First-principles data

Task: estimate the HSE06 result for a pair made of the hydrogen interstitial and magnesium on the aluminum site in 2H-AlN (charge -1, spin 1/2, about Cs symmetry, nucleus: H with 3 Al at 1.97 to 2.06 Å and 3 N at 2.07 to 2.14 Å, part of the defect and with the most spin) (remark: this charge is never the stable one).
Answer: weakest principal component of the ¹H hyperfine interaction 1110 MHz, intermediate-magnitude principal value of the ¹H hyperfine tensor 1112 MHz and ¹H principal hyperfine coupling constant (largest in magnitude) 1115 MHz

Q: What does HSE06 give for Ca on Zr's site next to interstitial H in monoclinic ZrO2 (P21/c) (charge 0, spin 1/2, about C1 symmetry, nucleus: H with 1 O at 0.98 Å, 1 Ca at 2.21 Å and 1 Zr at 2.45 Å, part of the defect, 3.01 Å from the atom with the most spin) (remark: this charge is never the stable one)?
A: The weakest principal component of the ¹H hyperfine interaction is -1.82 MHz, the intermediate-magnitude principal value of the ¹H hyperfine tensor is -3.49 MHz and the ¹H principal hyperfine coupling constant (largest in magnitude) is 3.85 MHz.

Task: estimate the HSE06 result for a pair made of the hydrogen interstitial and nitrogen on the oxygen site in ferroelectric orthorhombic HfO2 (charge -1, spin 1/2, on the O site with 3 Hf at a mean 2.10 Å, about C1 symmetry, nucleus: H with 1 N at 1.02 Å and 2 Hf at 2.37 to 2.41 Å, part of the defect, 2.76 Å from the atom with the most spin) (remark: this charge is never the stable one; the electron may be partly the host's own).
Answer: weakest principal component of the ¹H hyperfine interaction -0.05 MHz, intermediate-magnitude principal value of the ¹H hyperfine tensor -0.48 MHz and ¹H principal hyperfine coupling constant (largest in magnitude) 4.05 MHz

Task: estimate the HSE06 result for a pair made of an oxygen self-interstitial and the hydrogen interstitial in cubic Y2O3 (charge 0, spin 1/2, about C1 symmetry, nucleus: H with 1 O at 0.98 Å and 3 Y at 2.38 to 2.70 Å, part of the defect, 4.68 Å from the atom with the most spin) (remark: this charge is never the stable one).
Answer: weakest principal component of the ¹H hyperfine interaction -0.58 MHz, intermediate-magnitude principal value of the ¹H hyperfine tensor -0.67 MHz and ¹H principal hyperfine coupling constant (largest in magnitude) 1.25 MHz